First-principles data

K2PtSb2 in Cmcm by r2SCAN+D3(BJ)-ATM -> calculated smallest direct gap 0.491 eV
YRuSn2(001) surface in Cmcm, 11.0 Å film by r²SCAN -> calculated band gap 0.00 eV
Ti2CoCu(110) surface in Fm-3m, 6.3 Å film by HSE06 (remark: doubtful: it includes the strain energy of another functional's geometry) -> surface energy 1.82 J/m²
La2In(001) surface in Pnma, 19.5 Å film by HSE06 -> calculated band gap 0.00 eV
Nb3Ru4Al(110) surface in P4/mmm, 6.5 Å film by PBEsol -> density of states within about 0.2 eV of the Fermi level 0.675 states/eV per atom
Ag3CuZn12 in P4/mmm, Hg atom occupying an Ag lattice site (site 2 of 2), 8.33% Hg by r²SCAN -> lattice constant a 3.867 Å, lattice constant c 15.48 Å, mean distance from the doped site to its 12 nearest neighbours 2.807 Å, change in volume per atom 0.635 %
Cd4Zn3SeTe6 in R3m, Sb atom occupying a Te lattice site (site 3 of 6), 1 in 18 by r2SCAN+rVV10 (remark: doubtful: the moment doesn't fit the electron count, so bands are partly filled on this k-mesh) -> net spin moment of the cell 0.556 μB, largest spin moment on one atom 0.109 μB
Ti3Mo5 in Im-3m by SCAN+rVV10 -> formation energy -0.08 eV per atom
In2AlPAs2 in P3m1, neutral P vacancy (next to 3 Al and 1 In), 48-atom cell, from the pure elements by PET-OMat-S (machine-learned potential) -> formation energy 2.90 eV
SrAl4O7 in C2/c, P substituting for O (site 4 of 4), 1 in 14 by HSE06 -> calculated widest gap near the Fermi level 1.850 eV, calculated gap between filled and empty levels 1.850 eV, net spin moment of the cell 1 μB, largest spin moment on one atom 0.401 μB [expt.: SrAl4O7 (C2/c): optical gap = 5.11 eV (powder, doped with 15% Dy3+, combustion synthesis, UV absorption)]
AgCu9(100) surface in C2/m, 12.1 Å film by r²SCAN -> surface energy 1.81 J/m²
Y4Ir7Ge6 in Im-3m, Sn atom occupying a Ge lattice site, 16.7% Sn by r²SCAN -> density of states within about 0.4 eV of the Fermi level 0.335 states/eV per atom
ordered MgGeP0.5SbAs0.5 in C2 by r2SCAN0 -> calculated band gap 1.92 eV
ordered AlAs0.5Sb0.5 in I-42d, Ga atom occupying an Al lattice site, 3.12% Ga by HSE06 -> lattice constant a 5.928 Å, lattice constant c 11.81 Å, mean distance from the doped site to its 4 nearest neighbours 2.566 Å, change in volume per atom -0.026 %
NbMoO4(100) surface in I-4m2, 6.0 Å film by HSE12s+SOC -> density of states within about 0.2 eV of the Fermi level 0.198 states/eV per atom
RbFe2Te3 in C2221, Rh atom occupying a Fe lattice site, 1 in 8 by HSE06 -> spin polarisation near the Fermi level 37.01 %, net spin moment of the cell 3 μB, largest spin moment on one atom 3.609 μB
nickel monosilicide (NiSi) in Pmmn, Ga atom occupying a Ni lattice site, 1 in 16 by r²SCAN -> density of states within about 0.4 eV of the Fermi level 0.336 states/eV per atom
CsRb4Br5 in I4/mmm by PET-OMat-S (machine-learned potential) (remark: without LO-TO splitting) -> highest zone-center phonon frequency 101 cm⁻¹
SnSi2As4 in P-42m, neutral As vacancy, 28-atom cell, from the pure elements by PBEsol -> formation energy 1.19 eV
In4Al3P4As3 in P1, neutral P antisite on the In site (site 4 of 4), 28-atom cell by PBEsol -> calculated widest gap near the Fermi level 0.229 eV, calculated gap between filled and empty levels 0.229 eV
TiNb2WC2 in Pm, neutral W vacancy (site 2 of 2), 24-atom cell, from the pure elements by r²SCAN -> formation energy 4.36 eV
Ta5Mo in P4/mmm by r²SCAN -> lattice constant a 3.262 Å, lattice constant c 9.906 Å
yttrium sesquiselenide (Y2Se3) in C2/m, neutral Y vacancy (site 2 of 3), 30-atom cell, Se-rich by PET-OMat-S+D3(BJ) (machine-learned potential) -> formation energy 3.03 eV
Ta3MoGa2C2(11-20) surface in P3m1, 7.7 Å film by HISS+SOC -> density of states within about 0.2 eV of the Fermi level 0.363 states/eV per atom